First-principles data

Compound	Symmetry	System	Method	Remark	Substitutional energy [eV]
CsICl2	R-3m	S substituting for I, 1 in 8	DFT (PBEsol)	-	1.88
AlInMgO4	R3m, #160	substitutional Hg impurity at the Al site (Hg_Al), 1 in 4	PBE+D3	doubtful: it includes the strain energy of another functional's geometry	8.27